DFT results

compound, space group, method, result
BaTiF6, R-3m, r²SCAN, bulk modulus 59 GPa
Sr2Al2O5, Ima2, r²SCAN, "electronic permittivity 3.29; lowest optical vibration at Γ 116 cm⁻¹; highest vibration at Γ, with the longitudinal shift 899 cm⁻¹"